Simulation summary

transition-state theory on r2SCAN+rVV10 (no better than guessing on published processes) predicts that the initial uptake of (diisopropylamino)silane after the inhibitor (dimethylamino)trimethylsilane (100 Pa; a layer with a one-molecule gap in each cell wherever it stays) on bare Mo(110) surface versus an amorphous Si₃N₄ surface with 4.3 NH₂ per nm² and 4.3 NH per nm² (precursor at 10 Pa) (remark: this method missed its lab check on sticking probabilities; first steps on ideal surfaces, not a film's selectivity; one patch of a glass that a learned potential made; the slab has a lower form; this approach missed its lab check on selectivity; uptake on Mo(110) may be too high; uptake on Si3N4 may be too low) has a log10 of the uptake rate ratio of Mo(110) to Si₃N₄ at 150 °C of 12.6, a log10 of the uptake rate ratio of Mo(110) to Si₃N₄ at 250 °C of 11.4 and a log10 of the uptake rate ratio of Mo(110) to Si₃N₄ at 350 °C of 10.6.